Relaxed structures from a DFT study of the gas-phase ligand exchange ZrHCl3 + AlH3 → ZrH2Cl2 + AlH2Cl

They can include metastable forms and fragments. Learned potentials proposed many of the starting structures.

The reactants' complex (1 Al, 3 Cl, 4 H and 1 Zr atoms, singlet), relaxed in ωB97X-D3(BJ):
9
pbc="F F F"
Zr 0.38 0.559 0.782
Cl -0.229 -0.383 2.825
Cl 2.707 0.64 0.665
Cl -0.447 2.738 0.697
H 0.462 -1.377 -0.03
Al -0.589 -0.868 -1.214
H -1.449 -0.109 -0.01
H -1.163 -1.715 -2.395
H 0.327 0.515 -1.32
